With HSE06 + spin-orbit coupling, we obtain for the Al$_{0.375}$Ga$_{0.625}$As$_{0.0625}$P$_{0.9375}$/GaP heterojunction (substrate: GaP(110)) a conduction band discontinuity ΔE$_{c}$ (positive if higher in the second layer) of 0.235 eV, a valence band discontinuity ΔE$_{v}$ (positive if higher in the first layer) of -0.152 eV, a computed band gap of the first layer of 2.14 eV and a computed band gap of the second layer of 2.22 eV.
With HSE06 + spin-orbit coupling, we obtain for the InAlAs (68.75% In)/InGaAs (68.75% In) heterojunction (substrate: In$_{0.6875}$Ga$_{0.3125}$As(001)) a conduction band discontinuity ΔE$_{c}$ (positive if higher in the second layer) of -0.377 eV, a valence band discontinuity ΔE$_{v}$ (positive if higher in the first layer) of -0.148 eV, a computed band gap of the first layer of 0.982 eV and a computed band gap of the second layer of 0.457 eV.
Calculations on the Si$_{0.75}$Ge$_{0.125}$Sn$_{0.125}$/SiGe (25% Ge) heterojunction (substrate: Si$_{0.65625}$Ge$_{0.34375}$(001)) with HSE06 + spin-orbit coupling yield a conduction band discontinuity ΔE$_{c}$ (positive if higher in the second layer) of -0.0177 eV, a valence band discontinuity ΔE$_{v}$ (positive if higher in the first layer) of 0.291 eV, a computed band gap of the first layer of 0.693 eV and a computed band gap of the second layer of 0.967 eV.
Calculations on the AlAs/AlP heterojunction (substrate: AlP(001)) with HSE06 + spin-orbit coupling yield a conduction band discontinuity ΔE$_{c}$ (positive if higher in the second layer) of -0.125 eV, a valence band discontinuity ΔE$_{v}$ (positive if higher in the first layer) of 0.709 eV, a computed band gap of the first layer of 1.67 eV and a computed band gap of the second layer of 2.25 eV.
Calculations on the Sr$_{0.5}$Pb$_{0.5}$HfO$_{3}$/PbZrO$_{3}$ heterojunction (substrate: PrScO$_{3}$(001)) with a dielectric-dependent hybrid + spin-orbit coupling (remark: this method failed a lab check: barrier for electrons) yield a conduction band discontinuity ΔE$_{c}$ (positive if higher in the second layer) of -0.791 eV.
With a dielectric-dependent hybrid + spin-orbit coupling, we obtain for the β-Al$_{0.25}$In$_{0.25}$Ga$_{1.5}$O$_{3}$/β-AlIn$_{0.25}$Ga$_{0.75}$O$_{3}$ heterojunction (substrate: β-Ga$_{2}$O$_{3}$($\bar{2}$01)) a conduction band discontinuity ΔE$_{c}$ (positive if higher in the second layer) of 0.502 eV, a computed band gap of the first layer of 5.05 eV and a computed band gap of the second layer of 5.75 eV.
With HSE06 + spin-orbit coupling, we obtain for Zn0.3125Cd0.6875Te/Zn0.3125Cd0.5Mg0.1875S0.3125Te0.6875 on Zn0.375Cd0.625Te(001) a conduction band discontinuity ΔE$_{c}$ (positive if higher in the second layer) of -0.158 eV, a valence band discontinuity ΔE$_{v}$ (positive if higher in the first layer) of 0.171 eV, a computed band gap of the first layer of 1.40 eV and a computed band gap of the second layer of 1.42 eV.
With HSE06 + spin-orbit coupling, we obtain for GaAs0.625Sb0.375/GaSb on GaAs0.375Sb0.625(001) a conduction band discontinuity ΔE$_{c}$ (positive if higher in the second layer) of 0.556 eV, a valence band discontinuity ΔE$_{v}$ (positive if higher in the first layer) of -0.386 eV, a computed band gap of the first layer of 0.525 eV and a computed band gap of the second layer of 0.696 eV.
With HSE06 + spin-orbit coupling, we obtain for the ZnCdSe (43.75% Zn)/CdMgS (68.75% Cd) heterojunction (substrate: Zn$_{0.625}$Cd$_{0.375}$Se(001)) a conduction band discontinuity ΔE$_{c}$ (positive if higher in the second layer) of 0.197 eV, a valence band discontinuity ΔE$_{v}$ (positive if higher in the first layer) of 0.821 eV, a computed band gap of the first layer of 1.67 eV and a computed band gap of the second layer of 2.69 eV.
Calculations on the SrZrO$_{3}$/Ba$_{0.5}$Pb$_{0.5}$ZrO$_{3}$ heterojunction (substrate: PbSnO$_{3}$(001)) with a dielectric-dependent hybrid + spin-orbit coupling (remark: this method failed a lab check: barrier for electrons) yield a conduction band discontinuity ΔE$_{c}$ (positive if higher in the second layer) of -0.894 eV.
Calculations on the AlAs/ZnSe heterojunction (substrate: GaAs$_{0.5}$P$_{0.5}$(110)) with HSE06 + spin-orbit coupling (remark: this method failed a lab check: barrier for electrons) yield a conduction band discontinuity ΔE$_{c}$ (positive if higher in the second layer) of 0.0933 eV.
Calculations on the In$_{0.4375}$Ga$_{0.5625}$As$_{0.875}$P$_{0.125}$/GaAs heterojunction (substrate: GaAs(001)) with HSE06 + spin-orbit coupling yield a conduction band discontinuity ΔE$_{c}$ (positive if higher in the second layer) of 0.277 eV, a valence band discontinuity ΔE$_{v}$ (positive if higher in the first layer) of 0.106 eV, a computed band gap of the first layer of 0.922 eV and a computed band gap of the second layer of 1.30 eV.
With HSE06 + spin-orbit coupling, we obtain for In0.1875Ga0.8125As/Al0.0625Ga0.9375As on GaAs(001) a conduction band discontinuity ΔE$_{c}$ (positive if higher in the second layer) of 0.226 eV, a valence band discontinuity ΔE$_{v}$ (positive if higher in the first layer) of 0.113 eV, a computed band gap of the first layer of 1.03 eV and a computed band gap of the second layer of 1.37 eV.
Calculations on In0.25Ga0.75As0.1875Sb0.8125/Al0.25Ga0.75Sb on GaSb(001) with HSE06 + spin-orbit coupling yield a conduction band discontinuity ΔE$_{c}$ (positive if higher in the second layer) of 0.479 eV, a valence band discontinuity ΔE$_{v}$ (positive if higher in the first layer) of 0.0656 eV, a computed band gap of the first layer of 0.335 eV and a computed band gap of the second layer of 0.880 eV.
Calculations on the AlPSb (12.5% Sb)/AlPSb (25% Sb) heterojunction (substrate: AlP(001)) with HSE06 + spin-orbit coupling yield a conduction band discontinuity ΔE$_{c}$ (positive if higher in the second layer) of -0.00235 eV, a valence band discontinuity ΔE$_{v}$ (positive if higher in the first layer) of -0.415 eV, a computed band gap of the first layer of 1.58 eV and a computed band gap of the second layer of 1.16 eV.
With HSE06 + spin-orbit coupling, we obtain for the InAs/InGaAs (75% In) heterojunction (substrate: In$_{0.6875}$Ga$_{0.3125}$As(001)) a conduction band discontinuity ΔE$_{c}$ (positive if higher in the second layer) of 0.0365 eV, a valence band discontinuity ΔE$_{v}$ (positive if higher in the first layer) of 0.0767 eV, a computed band gap of the first layer of 0.318 eV and a computed band gap of the second layer of 0.431 eV.
Calculations on the AlSb/Hg$_{0.1875}$Zn$_{0.5}$Mg$_{0.3125}$S$_{0.1875}$Te$_{0.8125}$ heterojunction (substrate: AlSb(110)) with HSE06 + spin-orbit coupling (remark: this method failed a lab check: barrier for electrons) yield a conduction band discontinuity ΔE$_{c}$ (positive if higher in the second layer) of -0.654 eV.
With HSE06 + spin-orbit coupling, we obtain for the CdSSe (75% Se)/MgSTe (75% Te) heterojunction (substrate: CdSe(110)) a conduction band discontinuity ΔE$_{c}$ (positive if higher in the second layer) of 1.55 eV, a valence band discontinuity ΔE$_{v}$ (positive if higher in the first layer) of -0.214 eV, a computed band gap of the first layer of 1.45 eV and a computed band gap of the second layer of 2.78 eV.
With HSE06 + spin-orbit coupling, we obtain for Si0.9375Sn0.0625/Si on Si(001) a conduction band discontinuity ΔE$_{c}$ (positive if higher in the second layer) of 0.0195 eV, a valence band discontinuity ΔE$_{v}$ (positive if higher in the first layer) of 0.257 eV, a computed band gap of the first layer of 0.846 eV and a computed band gap of the second layer of 1.12 eV.
With HSE06 + spin-orbit coupling, we obtain for In0.5625Ga0.4375As/In0.875Al0.125P on InP(110) a conduction band discontinuity ΔE$_{c}$ (positive if higher in the second layer) of 0.439 eV, a valence band discontinuity ΔE$_{v}$ (positive if higher in the first layer) of 0.490 eV, a computed band gap of the first layer of 0.608 eV and a computed band gap of the second layer of 1.54 eV.
Calculations on the AlGaN (18.75% Al)/AlGaN (93.75% Al) heterojunction (substrate: Al$_{0.1875}$Ga$_{0.8125}$N(0001)) with HSE06 + spin-orbit coupling yield a conduction band discontinuity ΔE$_{c}$ (positive if higher in the second layer) of 1.02 eV, a computed band gap of the first layer of 3.60 eV and a computed band gap of the second layer of 5.03 eV.
With HSE06 + spin-orbit coupling, we obtain for AlN/Al0.125Ga0.875N on Al0.5Ga0.5N(10−10) a conduction band discontinuity ΔE$_{c}$ (positive if higher in the second layer) of -1.06 eV, a computed band gap of the first layer of 5.47 eV and a computed band gap of the second layer of 3.62 eV.
With HSE06 + spin-orbit coupling, we obtain for GaSb/Cd0.625Mg0.375S0.1875Se0.8125 on GaSb(110) (remark: this method failed a lab check: barrier for electrons) a conduction band discontinuity ΔE$_{c}$ (positive if higher in the second layer) of -0.398 eV.
With HSE06 + spin-orbit coupling, we obtain for the SiGe (3.125% Ge)/SiSn (9.375% Sn) heterojunction (substrate: Si(001)) a conduction band discontinuity ΔE$_{c}$ (positive if higher in the second layer) of -0.0370 eV, a valence band discontinuity ΔE$_{v}$ (positive if higher in the first layer) of -0.368 eV, a computed band gap of the first layer of 1.10 eV and a computed band gap of the second layer of 0.693 eV.